Formula, Symmetry, Theory, Result, experimental value
Sc4NiPd3, Im-3m, r2SCAN, ρ_calc 6.67 g cm⁻³; formation energy with respect to competing phases 14 meV/atom; cohesive energy of the solid 4.92 eV atom⁻¹; D(E_F) 0.61 per eV per atom, -
Lu2Sc4WN8, Imm2, r2SCAN, ρ_calc 7.35 g cm⁻³; formation energy with respect to competing phases 83 meV/atom; cohesive energy of the solid 6.49 eV atom⁻¹, -
NdRuSi2, P21/m, r2SCAN, ρ_calc 6.77 g cm⁻³; formation energy with respect to competing phases -32 meV/atom; D(E_F) 0.39 per eV per atom, -
CuAl5O8, P4332, r2SCAN, ρ_calc 4.22 g cm⁻³; formation energy with respect to competing phases 109 meV/atom; cohesive energy of the solid 6.09 eV atom⁻¹, -
BaCu2Se2, Pnma, r2SCAN, ρ_calc 6.47 g cm⁻³; formation energy with respect to competing phases 1 meV/atom; cohesive energy of the solid 4.03 eV atom⁻¹, -
trirutile magnesium antimonate, -, r2SCAN, ρ_calc 5.99 g cm⁻³; cohesive energy of the solid 4.60 eV atom⁻¹, "density = 5.7 g/cm³ (bystromite, natural mineral)"
KInGe4Se9S, C2, r2SCAN+rVV10, ρ_calc 3.48 g cm⁻³; formation energy with respect to competing phases 40 meV/atom; cohesive energy of the solid 3.41 eV atom⁻¹, -
Y2ZrN3, P63/mmc, r2SCAN, ρ_calc 6.30 g cm⁻³; formation energy with respect to competing phases 77 meV/atom; cohesive energy of the solid 6.61 eV atom⁻¹; D(E_F) 0.19 per eV per atom, -
MnN, C2, r2SCAN, ρ_calc 6.10 g cm⁻³; formation energy with respect to competing phases 22 meV/atom; cohesive energy of the solid 4.57 eV atom⁻¹; D(E_F) 0.29 per eV per atom, -
Ti2RuAl, Pmma, PBEsol, ρ_calc 6.27 g cm⁻³; formation energy with respect to competing phases 75 meV/atom; D(E_F) 0.79 per eV per atom, -
Ni3Pt6InSn2Sb6, Cmcm, r2SCAN, ρ_calc 11.58 g cm⁻³; formation energy with respect to competing phases 14 meV/atom; cohesive energy of the solid 4.47 eV atom⁻¹; D(E_F) 0.41 per eV per atom, -
Zr2O3Te, Pca21, r2SCAN+rVV10, ρ_calc 6.34 g cm⁻³; formation energy with respect to competing phases 26 meV/atom; cohesive energy of the solid 6.92 eV atom⁻¹, -
Ca2Ni5O12, P-1, r2SCAN+U, ρ_calc 4.40 g cm⁻³; formation energy with respect to competing phases 61 meV/atom, -
MgAl2TiO6, R3, r2SCAN+U, ρ_calc 3.96 g cm⁻³; formation energy with respect to competing phases 43 meV/atom, -
TiCoAs, Pnma, r2SCAN, ρ_calc 7.57 g cm⁻³; cohesive energy of the solid 4.86 eV atom⁻¹; D(E_F) 0.189 per eV per atom, -
K2Ba3Bi3, P63/mcm, r2SCAN+rVV10, ρ_calc 5.33 g cm⁻³; formation energy with respect to competing phases 66 meV/atom; cohesive energy of the solid 2.94 eV atom⁻¹; D(E_F) 0.75 per eV per atom, -
silver(I) tellurite, P21/c, r2SCAN, ρ_calc 7.09 g cm⁻³; formation energy with respect to competing phases 32 meV/atom; cohesive energy of the solid 3.39 eV atom⁻¹, -
ordered ZnGa0.6Al0.4AsS, Pmm2, r2SCAN, ρ_calc 4.41 g cm⁻³; formation energy with respect to competing phases 11 meV/atom; cohesive energy of the solid 3.35 eV atom⁻¹, -
beta-ZrSi, Cmcm, r2SCAN, ρ_calc 5.62 g cm⁻³; formation energy with respect to competing phases -103 meV/atom; cohesive energy of the solid 6.16 eV atom⁻¹; D(E_F) 0.24 per eV per atom, ZrSi (phase not stated): density = 5.654 g/cm³ (X-ray)
Cs2LiAlAsP, Pbam, r2SCAN+rVV10, ρ_calc 4.08 g cm⁻³; cohesive energy of the solid 3.05 eV atom⁻¹, -
WRe2N3, P4/mmm, r2SCAN, ρ_calc 14.88 g cm⁻³; formation energy with respect to competing phases 68 meV/atom; cohesive energy of the solid 6.45 eV atom⁻¹; D(E_F) 0.32 per eV per atom, -
Rb4Ba4TiNb2WO15(O2), P1, r2SCAN, ρ_calc 4.89 g cm⁻³; formation energy with respect to competing phases 36 meV/atom; cohesive energy of the solid 5.66 eV atom⁻¹, -
Na3La4AgTe8, R3m, r2SCAN+rVV10, ρ_calc 5.34 g cm⁻³; formation energy with respect to competing phases 34 meV/atom; cohesive energy of the solid 4.21 eV atom⁻¹, -
Cs2Ga2Te5, C2/c, PBEsol, ρ_calc 4.86 g cm⁻³; formation energy with respect to competing phases 22 meV/atom, -